Computed values

Ni4Si3Y2Zn [P-4m2] by DFT-r2SCAN => interband ε2 at 3 eV 9.0, interband ε2 at 5 eV 7.3
AlLa2Pt4Si3 [P-4m2] by DFT-r2SCAN => intensity reflection coefficient at 450 nm 43 %, intensity reflection coefficient at 550 nm 40 %, intensity reflection coefficient at 633 nm 49 %, intensity reflection coefficient at 650 nm 51 %
Gd5Mg3 [P4/mmm] by DFT-r2SCAN => atomic volume 29.9 Å^3/atom
CoF6LiTl [P42nm] by r²SCAN+U => Co–F nearest-neighbor distance 2.03 Å, Li–F nearest-neighbor distance 2.03 Å, Tl–F nearest-neighbor distance 2.16 Å
CaIn4Mg2 [I4/mmm] by DFT-r2SCAN => volume-normalized absorption cross section of a small nanosphere in water (400–700 nm) 11 μm²/μm³, volume-normalized absorption cross section of a small nanosphere in water (700–1350 nm) 3.5 μm²/μm³
HgMnCl4 [R-3m] by r²SCAN+U+rVV10 shifted to the HSE06 gap => direct absorption edge (α = 1 μm⁻¹) 4.11 eV, calculated offset of the absorption onset above the band gap 0.68 eV, direct absorption edge (α = 10 μm⁻¹) 4.96 eV, absorption coefficient at 589 nm from direct transitions 0.00 per μm, ideal solar cell efficiency η (thickness L = 0.5 μm, direct absorption) 0.2 %
Sm3ReO7 [Amm2] by DFT-r2SCAN => average Bader charge of Sm 2.21 e, average Bader charge of Re 2.56 e, average Bader charge of O -1.31 e
AgBa2IrZn6 [Fm-3m] by DFT-r2SCAN => volume-normalized absorption cross section of a small nanosphere in water (400–700 nm) 13 μm²/μm³, volume-normalized absorption cross section of a small nanosphere in water (700–1350 nm) 6.9 μm²/μm³